DFT results

formula, case, method, energy of mixing from Hf2Zr2S5Se3 and Hf2Zr2Te5Se3 as such sheets [meV/atom]
Hf2Zr2TeS4Se3, freestanding sheet, PBEsol, -1.143